copper gold antimonide (CuAu6Sb) in P4/mmm, no. 123 | r²SCAN | occupation n_5p per Sb atom: 3.5 | occupied Sb 5p band center relative to the Fermi level: -4.03 eV